MoCrGe2S2 (P2/m), -1.5% (001) biaxial strain by PBEsol -> a 5.953 Å, lattice parameter b 2.777 Å, length of lattice vector c 6.184 Å, density 5.862 g/cc, mean NN distance 2.353 Å, shortest S–neighbor distance in the first coordination shell 2.225 Å
YSc4N5 (Immm) by PBEsol -> average volume per atom 11.8 Å^3/atom
GdNi4B4 (P4_2/nmc) by PBE+U -> a 5.061 Å, length of lattice vector c 7.066 Å
Na2VNbO6 (Fm-3m) by HSE06 -> theoretical E_g 1.74 eV
MgO (Fm-3m) by PBEsol -> energy relative to the R-3m phase -59.94 meV atom⁻¹
In4AlN3P2 (R3m) by PET-OMat-S (machine-learned potential) -> G_VRH 31.86 GPa, Hill-averaged Young's modulus 85.23 GPa, C11 119.7 GPa, C12 68.42 GPa, C13 58.60 GPa, C33 187.9 GPa
Zn3InScO6 (R3m), under uniaxial strain of +3% in the [11-20] direction by r2SCAN -> effective mass of electrons 0.31 mₑ
demicheleite-(Br) (BiSBr) (Pnma), +3.6% strain along the [010] axis, no transverse cell relaxation by LDA (remark: doubtful) -> directional harmonic mean hole mass ⟨1/m_h*⟩⁻¹ 1.419 mₑ
WVN2 (P4/mmm) by MACE-MPA-0 (machine-learned potential) -> formation enthalpy -0.50 eV per atom
ThBi2 (P4/nmm), at 2 GPa by PBEsol (remark: without LO-TO splitting) -> highest phonon wavenumber at q = 0 (without LO–TO splitting) 125 cm⁻¹
GaIn4P4As (R3m) by r2SCAN -> formation enthalpy -0.37 eV per atom
HfZr (R-3m) by PBE -> C13 57.68 GPa, C33 173.4 GPa, C44 33.33 GPa, Voigt-Reuss-Hill Poisson ratio ν_VRH 0.323, longitudinal sound velocity v_l (polycrystalline) 3.892 km s⁻¹, transverse sound velocity v_t of the polycrystalline aggregate 1.990 km s⁻¹